[GGA-PBEsol] copper(II) oxide (R3m, No. 160), +2.4% biaxial strain in the (0001) plane: N(E) within ~0.2 eV of E_F = 1.269 states/eV per atom, strain energy = 5.506 meV/atom, mean in-plane stress (negative in compression) = 3.432 GPa
[HSE] Ge3Si3N8 (R3), +1.5% biaxial strain in the (0001) plane: calculated minimum direct band gap = 4.349 eV
[MACE-MPA-0 (machine-learned potential)] MnPt2 (I41/amd, No. 141): K_0 = 193 GPa
[GGA-PBEsol] ZrTiGe2O8 (I-4, No. 82), +2.4% biaxial strain in the (001) plane, other dimensions held: calculated minimum direct band gap = 2.503 eV
[PBEsol+DMFT] Cd2Mn2SSe3 (P1), +2.4% uniaxial strain along [001], other dimensions held: largest local d moment surviving at long times in the paramagnet = 4.830 Bohr magnetons, largest instantaneous d-shell moment m_inst = 4.848 Bohr magnetons
[HSE] Nb10Pb7 (P-31m), -2.4% biaxial strain in the (0001) plane: N(E) within ~0.4 eV of E_F = 0.490 states/eV per atom, strain energy = 16.23 meV/atom, mean in-plane stress (negative in compression) = -5.020 GPa
[GGA-PBEsol] Co2Ru4Ni6Cu3 (C2/m, No. 12), -0.75% uniaxial strain along [010]: longest Co–neighbour distance in the first coordination sphere = 2.565 angstrom, mean transverse normal strain = 0.234 %
[r²SCAN] In4NAs2Sb (R3m, No. 160): a = 4.192 angstrom, c lattice constant = 41.91 angstrom, D_calc = 5.818 g cm⁻³, mean nearest-neighbour (NN) spacing = 2.488 angstrom, minimum first-shell coordination distance d_min of Sb = 2.747 angstrom, longest Sb–neighbour distance in the first coordination sphere = 2.837 angstrom
[rVV10] C16H10ZnN4S4 (C2, No. 5): calculated minimum direct band gap = 2.671 eV
[r²SCAN] Ti3MoCu3 (R3m, No. 160), at 3 GPa: a = 2.758 angstrom, c lattice constant = 45.91 angstrom, D_calc = 7.088 g cm⁻³, mean nearest-neighbour (NN) spacing = 2.618 angstrom, minimum first-shell coordination distance d_min of Cu = 2.490 angstrom, longest Cu–neighbour distance in the first coordination sphere = 2.758 angstrom
[GGA-PBEsol] ZrAuSb (Pnma): D_calc = 10.87 g cm⁻³, mean nearest-neighbour (NN) spacing = 2.811 angstrom, a = 6.731 angstrom, cell length b = 4.042 angstrom, c lattice constant = 9.212 angstrom, avg. NN distance at the Au site (4 neighbors) = 2.776 angstrom
[r²SCAN-L] LaO2 (Fm-3m, No. 225): N(E) within ~0.2 eV of E_F = 1.997 states/eV per atom, mean Fermi speed = 1.520 10⁵ m/s
[r²SCAN] YPd2Sn2 (I4/mmm, No. 139): volume per atom = 22.0 A^3/atom
[HSE] Pb5Se6 (C2/m, No. 12), on the lattice of Sn5Se6: calculated E_g = 0.00 eV
[GGA-PBEsol] LuMnAl (Imma): D_calc = 8.310 g cm⁻³, mean nearest-neighbour (NN) spacing = 2.739 angstrom, a = 5.145 angstrom, cell length b = 5.389 angstrom, c lattice constant = 7.406 angstrom, avg. NN distance at the Lu site (16 neighbors) = 3.117 angstrom
[GGA-PBEsol] Ag2ZnSnSTe3 (Cm), -1% biaxial strain in the (001) plane: longest Zn–neighbour distance in the first coordination sphere = 2.667 angstrom, strain perpendicular to the (001) plane = 1.337 %
[r²SCAN] BaCaPb (Pnma, No. 62), -0.5% biaxial strain in the (100) plane: longest Ca–neighbour distance in the first coordination sphere = 3.319 angstrom, strain perpendicular to the (100) plane = 0.319 %
[MACE-MPA-0 (machine-learned potential)] Zr2MnCu (Immm): E_form = -0.10 eV/atom
[PET-OMAD-S (machine-learned potential)] Y3Rh2PdIn3 (P-62m): stiffness matrix element C44 = 46.80 GPa, Poisson's ratio (Voigt–Reuss–Hill average) = 0.361, longitudinal sound velocity v_l (polycrystalline) = 4.107 km/s, isotropic aggregate V_S = 1.913 km/s, θ_D from elastic constants = 233.6 K
[HSE] ZrPd6Ga (Amm2, No. 38) (remark: doubtful: it includes the strain energy of another functional's geometry): E_form = -0.84 eV/atom
[TPSS] Zr2PtNiSi4 (Pm, No. 6) (remark: doubtful: it includes the strain energy of another functional's geometry): E_form = -0.52 eV/atom
[r²SCAN+rVV10] lead metastannate (C2/m, No. 12), -0.75% biaxial strain in the (001) plane: strain energy = 1.369 meV/atom, mean in-plane stress (negative in compression) = -1.718 GPa
[GGA-PBEsol] Ta3V3N10 (Amm2, No. 38): harmonic mean of the directional hole effective masses = 0.372 m₀
[r²SCAN] Cd3Zn3S4Se2 (C2/m, No. 12): volume per atom = 19.5 A^3/atom